Computed values

| formula | space group | case | method | remark | result |
|---|---|---|---|---|---|
| gaseous ZnMePh | - | - | PBE0-D3(BJ) | - | dipole moment 0.15 D; HOMO energy -7.14 eV; theoretical HOMO-LUMO gap 6.49 eV; zero-point energy 329.9 kJ/mol; standard entropy at 298 K 375 J/(mol K); harmonic wavenumber of the strongest infrared band 681 cm-1 |
| free-standing rutile (P42/mnm) TiO<sub>2</sub>(101) slab with 6 cation layers | - | 2×1 cell, with 7 H2O taken up on each face per 50 Å² cell | r2SCAN+rVV10 | not checked against measurements; some molecules are loosely bound and turn easily; sensitive to the arrangement of H | mean bond length of O bound to 2 cations (at the face with the higher vacuum level) 1.85 Å; mean Bader charge of O bound to 2 cations (at the face with the higher vacuum level) -1.13 e; mean bond length of O bound to 3 cations (at the face with the higher vacuum level) 1.97 Å; mean Bader charge of O bound to 3 cations (at the face with the higher vacuum level) -1.19 e; mean bond length of OH bound to 1 cation (at the face with the higher vacuum level) 1.95 Å; mean Bader charge of OH bound to 1 cation (at the face with the higher vacuum level) -0.62 e |
| Zn-substituted Σ5 (310)[001] STGB (Ru site) of CsCl-type RuAl | - | 3.55 solute atoms per nm² | LAK + Landauer transport | the same calculation in r2SCAN missed its lab check on pure metals' clean boundaries; may not be converged | specific resistance added to the clean boundary's -0.21 fΩ m²; specific resistance 2.36 fΩ m²; mean electron reflection probability 75.5 %; Landauer conductance per area 0.3194 ×10¹⁵ S/m² |
| WF6 adsorbed on bare monoclinic HfO2(-111) | - | coverage 0.76 per nm², reacted: split into WF5 (on Hf and O) and F (on Hf), 1 W-F bond opened | rev-vdW-DF2//r2SCAN+rVV10 | not checked against measurements; other products may be lower | reactive adsorption energy from the gas (negative if exothermic) -2.38 eV |
| elementary step CH<sub>2</sub>CHCHC* + * → CHCHCHC* + H* on NbSi<sub>2</sub>(10-12) with Si termination | - | - | harmonic transition-state theory on optB88-vdW//rev-vdW-DF2 | the same calculation in rev-vdW-DF2 missed its lab check on barriers | log10 of the forward rate constant in s⁻¹ (200 °C) 6.3; log10 of the forward rate constant in s⁻¹ (300 °C) 7.5; log10 of the forward rate constant in s⁻¹ (400 °C) 8.4; log10 of the backward rate constant in s⁻¹ (300 °C, per site at unit coverages) 3.4 |
| the reaction Mo(PhEt)2* → Mo(cyclo[C(CHCH3)CHCHCHCHCH])(PhEt)* + H* on Mo(110) precovered with 1.1 PhEt per nm² | - | 1.75 nm² cell, PhEt: ethylbenzene | harmonic transition-state theory on r2SCAN+rVV10//rev-vdW-DF2 | the same calculation in rev-vdW-DF2 missed its lab check on clean surfaces' barriers; may be too fast, as any rise to the separated fragments isn't counted | log10 of the forward rate constant in s⁻¹ (200 °C) 11.8; log10 of the forward rate constant in s⁻¹ (300 °C) 12.0; log10 of the forward rate constant in s⁻¹ (400 °C) 12.2 |
| β-SiC | - | Pd replacing C, charge +2 | PBEsol (partly with r2SCAN force constants) + T-matrix | not checked against measurements; the defect's scattering is probably a little low; a weak resonance can come from the cell's size; from a small supercell, whose images affect the defect strongly | resonant phonon-scattering frequency 2.4 THz |
| free-standing rutile (P42/mnm) GeO<sub>2</sub>(001) slab with 13 cation layers | - | bare | r2SCAN+rVV10 | not checked against measurements | mean bond length in cation layer 1 (counted from the surface, mean of both faces) 1.792 Å; mean bond length in cation layer 2 (counted from the surface, mean of both faces) 1.934 Å; mean bond length in cation layer 3 (counted from the surface, mean of both faces) 1.887 Å; mean bond length in cation layer 4 (counted from the surface, mean of both faces) 1.894 Å; mean bond length in cation layer 5 (counted from the surface, mean of both faces) 1.885 Å; mean bond length in cation layer 6 (counted from the surface, mean of both faces) 1.890 Å |
| formation of RhH(SiH<sub>3</sub>)(acac)(cod) from Rh(acac)(cod) and SiH<sub>4</sub> by gas-phase oxidative addition | - | acac: acetylacetonate, cod: 1,5-cyclooctadiene | ωB97M-V//ωB97X-D3(BJ) | - | Eckart tunneling factor at the highest transition state (100 °C) 1; Eckart tunneling factor at the highest transition state (200 °C) 1; Eckart tunneling factor at the highest transition state (300 °C) 1; Eckart tunneling factor at the highest transition state (400 °C) 1 |
| substitutional Mo on the Ru site in amorphous Ru<sub>50</sub>Zr<sub>50</sub> | - | mean over sites | PBEsol on r2SCAN geometries | not checked against measurements; a learned potential made the glass; sites were chosen for an easy hop of the host's atom | barrier to hop into a neighbouring Ru vacancy 1.12 eV |
| gaseous RhOF2 | - | name: difluorooxorhodium | CCSD(T)//ωB97X-D3(BJ) | not checked against measurements | vertical ionization energy 11.59 eV; vertical electron affinity 2.43 eV; adiabatic electron affinity 3.14 eV |
| fluorinated monoclinic ZrO2(-111), with 18.0 F per nm² | - | etch step *ZrF5 + *O + HF(g) + HF(g) → *ZrF5-F + *O-H + HF(g) (HF splitting its H-F bond over ZrF5 and O, with a second HF as the proton's relay), 1.33 nm² cell | RPBE//r2SCAN+rVV10 | not checked against measurements; the surface is metastable, as it has a lower form | co-adsorption energy of both molecules before reaction (negative if bound) 0.02 eV |
| wurtzite GaN | - | B replacing Ga complexed with O replacing N, in its lowest form at each charge | DFT-HSE06 | not checked against measurements | change in formation energy at a hydrostatic volume change of -1.5% (charge +1, Fermi level at the valence band top) -163 meV; change in formation energy at a hydrostatic volume change of +1.5% (charge +1, Fermi level at the valence band top) 152 meV; change in formation energy at -2% biaxial strain in the (001) plane (charge +1, Fermi level at the valence band top) -187 meV; change in formation energy at +2% biaxial strain in the (001) plane (charge +1, Fermi level at the valence band top) 244 meV; change in formation energy at -1% strain under uniaxial stress along [100] in the most favourable orientation (charge +1, Fermi level at the valence band top) -66 meV; change in formation energy at +1% strain under uniaxial stress along [100] in the most favourable orientation (charge +1, Fermi level at the valence band top) 19 meV |
| elementary reaction SiH<sub>2</sub>I<sub>2</sub>* → SiHI<sub>2</sub>* + H* on Si-terminated MoSi<sub>2</sub>(112) (tetragonal phase) at a preadsorbed Si coverage of 16.9 nm⁻² | - | 1.24 nm² cell | harmonic transition-state theory on optB88-vdW//rev-vdW-DF2 | the same calculation in rev-vdW-DF2 missed its lab check on clean surfaces' barriers; the surface itself rearranges; the layer rearranges into a lower form than its reference; the layer has a lower arrangement that the search missed; counts from the reactant's rearranged layer; a lower path, on which other bonds change too, may exist | log10 of the forward rate constant in s⁻¹ (200 °C) 10.1; log10 of the forward rate constant in s⁻¹ (300 °C) 10.5; log10 of the forward rate constant in s⁻¹ (400 °C) 10.9; log10 of the backward rate constant in s⁻¹ (300 °C, per site at unit coverages) -1.0 |
| Ru | P63/mmc | free-standing 1.71 nm thick (0001) film, 8 atomic layers, with 7.9 F atoms/nm² adsorbed in an ordered layer on the top face | DFT-r2SCAN | this method missed its lab check on elements' work functions | work function (mean of the top and bottom faces) 5.70 eV |
| gas-phase dissociative ionization e⁻ + Mg(NMe2)(OH) → Mg(OH)⁺ + NMe2 + 2 e⁻ | - | - | B2GP-PLYP-D3(BJ)//ωB97X-D3(BJ) | not checked against measurements | thermochemical threshold energy at 0 K 10.30 eV |
| gaseous In(vinyl)⁺ | - | doublet, cation of: vinylindium | ωB97X-D3(BJ) | - | zero-point energy 1.073 eV; lowest harmonic wavenumber 179 cm-1; highest harmonic wavenumber 3219 cm-1 |
| InGaZnO4 | P2/m | Zn on In's site, Ga and Zn ordered in rows, charge +1, spin 1, on the In site with 6 O at a mean 2.19 Å, about Cs symmetry, nucleus: Ga with 5 O at 1.87 to 2.16 Å, 3.92 Å from the atom with the most spin | r2SCAN on HSE06 geometries | - | quadrupole coupling eQVzz/h of ⁶⁹Ga -7.05 MHz; net spin on the atom (in its Voronoi cell) -0.001 electrons |
| the gas-phase reaction MoHI2 → MoI + HI | - | - | ωB97M-V//PBE0-D3(BJ) | not checked against measurements | reaction enthalpy at 298 K 182.1 kJ/mol; Gibbs energy of reaction at 298 K and 1 bar 147 kJ/mol; Gibbs energy of reaction at 500 K and 1 bar 122 kJ/mol; Gibbs energy of reaction at 700 K and 1 bar 98 kJ/mol |
| non-polar orthorhombic (Pbcn) HfO2 with Se on 6.25% of the anion sites | - | stress-free, Hf32O60Se4 cell | HSE06 on r2SCAN+rVV10 geometries | not checked against measurements | energy relative to the polar Pca21 phase -68.8 meV per formula unit |
| amorphous InGaZnO_x (In/Ga/Zn molar ratio 1/1/4) | - | Zn atom (bonded to 4 O; 3.63 Å from the defect) at an O vacancy (charge +2; the missing O was bonded to 1 In and 3 Zn; nearest metals Zn at 1.9 Å, Zn at 2.1 Å, In at 2.2 Å, Zn at 2.5 Å and Zn at 3.6 Å) | LAK on r2SCAN geometries | such values missed their lab check; a learned potential made the glass | quadrupole coupling C_Q of ⁶⁷Zn -18.8 MHz |
| pristine W(110) | - | Al atom (in C4H10AlO; bonded to O and C, and to 2 W of the surface) of reacted AlMe2(OiPr) (split into C4H10AlO (on W) and CH3 (on W)), coverage 0.88 per nm² | r2SCAN+rVV10 | other products may be lower | bond length Al-O 1.82 Å; bond length Al-C 1.96 Å; shortest bond length Al-W (to the surface) 2.68 Å; longest bond length Al-W (to the surface) 2.82 Å; height above the adsorbate-free surface's top heavy atom 2.2 Å |
| tantalum-doped β-Ga<sub>2</sub>O<sub>3</sub> (C2/m) at a doping level of 6.3×10²⁰ cm⁻³ (1.67% of the gallium sites) | - | periodic array of neutral dopants, site beside 6 O, at the undoped r2SCAN lattice, no spin-orbit coupling | LAK on r2SCAN geometries | the same calculation in HSE06 missed its lab check | rise of the absorption edge (undoped host with as many electrons in rigid bands) 0.828 eV; optical effective mass (undoped host with as many electrons in rigid bands) 0.393 m_e; unscreened plasma energy (undoped host with as many electrons in rigid bands) 1.49 eV |
| pristine Ir(111) | - | C atom (bonded to H, 2 C and Mg; one of 4 alike) of intact adsorbed MgCp2, coverage 0.98 per nm² | PBEsol ΔSCF on r2SCAN+rVV10 geometries | its lab check passed, but had no case like this; partly dissociated, with a bond stretched by over 18%; a charge-transfer final state, so the main line may lie higher | core-level C 1s binding energy (from the Fermi level, calibrated to one measured line) 284.29 eV |
| amorphous phase of Si<sub>2</sub>N<sub>2</sub>O | - | reaction Si-O + H2O → Si-OH + H-O of one molecule with one Si-O bond, at one 1.63 Å bond picked for a low transition state, with the attacked Si bonded to 3 O and 1 N, and the leaving O to 2 Si at an angle of 122° to the bond | r2SCAN on r2SCAN+rVV10 geometries | the same calculation in r2SCAN+rVV10 missed its lab check on reaction energies; a learned potential made the glass; the attacked bond doesn't fully break | reaction energy (from the free gas and the empty glass, negative if favourable) -0.34 eV |
| Σ13 (510)[001] symmetric tilt grain boundary in diamond-cubic Ge | - | - | DFT-r2SCAN | not checked against measurements; may depend on the cell's size | work of separation 1.75 J/m² |
| a 3-atom Cu cluster on a free monolayer of MoS2, with one top S in 16 missing | - | lowest form found, unreacted with the surface | rev-vdW-DF2 | the same calculation in r2SCAN+rVV10 missed its lab check | energy per atom relative to the bulk metal 1.02 eV; binding energy per atom against free atoms (positive if bound) 2.58 eV |
| alpha-quartz SiO<sub>2</sub> | P3<sub>2</sub>21, no. 154 | Ga replacing Si complexed with N replacing O, charge -1, spin 1/2, about C1 symmetry, nucleus: O with 2 Si at 1.60 to 1.63 Å, 2.81 Å from the atom with the most spin | PBEsol on HSE06 geometries | - | isotropic ¹⁷O hyperfine coupling a 2.16 MHz; axial ¹⁷O hyperfine coupling b (A∥ = a + 2b) -1.59 MHz; quadrupole coupling eQVzz/h of ¹⁷O -5.02 MHz; net spin on the atom (in its Voronoi cell) 0.008 electrons |
| tantalum phosphide (TaP) | I4<sub>1</sub>md, no. 109 | free-standing (001) nanofilm (thickness 1.14 nm), 8 atomic layers, unlike faces with the top one Ta-terminated, 300 K, current along the more conductive in-plane <100> axis | PBEsol + non-self-consistent spin-orbit coupling on rescaled r2SCAN geometries | not checked against measurements; functionals differ widely on its moments | ballistic conductance per width 9.52 G₀/nm; ballistic conductance per cross-sectional area 0.651 ×10¹⁵ S/m²; ratio to the bulk's ballistic conductance per area 18.2; ratio to the bulk's conductivity (at the same constant relaxation time) 13.6 |
| ordered In<sub>0.125</sub>Al<sub>0.875</sub>N | Cm, no. 8 | Co replacing In, an ordered alloy | DD-RSH-CAM | this method missed its lab check on levels | zero phonon line (electron capture at charge 0) 2.76 eV; relaxation energy (electron capture at charge 0) 0.73 eV; mean phonon energy (electron capture at charge 0) 90 meV; lower bound on the Huang Rhys factor (electron capture at charge 0) 8.1; classical barrier to nonradiative capture (electron capture at charge 0) 1.40 eV; emission peak if radiative (electron capture at charge 0) 2.03 eV |
| gas-phase reaction Zn(iPr-fmd)2 → Zn(iPr-fmd) + iPr-fmd | - | iPr-fmd: N,N'-diisopropylformamidinato | ωB97M(2)//PBE0-D3(BJ) | not checked against measurements | bond dissociation enthalpy at 298 K 378.6 kJ/mol |
| one Y atom on free-standing pristine monolayer 1H-MoS2 | - | where it lands | r2SCAN+rVV10 | - | Bader charge of Y 1.70 e; Hirshfeld moment of Y 0.19 μB; net spin moment 1 μB; shortest Y-S distance 2.43 Å; shortest Y-Mo distance 3.46 Å |